First-principles data

With HSE06 hybrid DFT, we obtain for Al<sub>3</sub>InN<sub>3</sub>Sb [Cm, No. 8] a volume per atom of 16.1 Å3/atom.